Computed values

Task: estimate the r2SCAN+rVV10 result for Sr2Ba3CdPb2Te8 (C2/m) (remark: doubtful: it includes the strain energy of another functional's geometry).
Answer: enthalpy of mixing ΔH_mix from the P2/m end members SrBa2PbTe4 and SrCd2PbTe4 41.06 meV atom⁻¹

Q: What does SevenNet-l3i5 (machine-learned potential) give for SrBaCdPbTe4 (P-1) (remark: doubtful: the cell and its end members may not have kept one structure)?
A: The enthalpy of mixing ΔH_mix from the P2/m end members SrBa2PbTe4 and SrCd2PbTe4 is 38.09 meV atom⁻¹.